H diffusion along the coincidence interface of W(001) with TiN(001), 8:9 supercell match, relative rotation 45°, with the strain (-0.2% and -0.2%) applied to TiN | PBEsol (remark: the same calculation in r2SCAN missed its lab check; an idealized interface) | interstitial H migration energy along [010]: 0.55 eV | interstitial H migration energy along [-100]: 0.55 eV